A substitutional gallium impurity at the hafnium site paired with a substitutional yttrium impurity at the hafnium site in HZO (HfZrO4) in Pc (polar orthorhombic phase, Hf and Zr in alternate (001) planes, charge -1, spin 1/2, about C1 symmetry, nucleus: Zr with 7 O at 2.02 to 2.27 Å, 2.27 Å from the atom with the most spin) was studied in DD-PBE0 on HSE06 geometries (remark: a lower, rearranged state exists; the isotropic part is numerically unsure by about 3 MHz; the isotropic part lacks core polarization), where its isotropic ⁹¹Zr hyperfine coupling a equals 5.82 MHz.